Formula; Symmetry; Functional; net spin moment [Bohr magnetons per atom]
Sn2SeS; P21/m; rev-vdW-DF2; 0.0
Co2InP2; I4/mmm; PBEsol; 0.0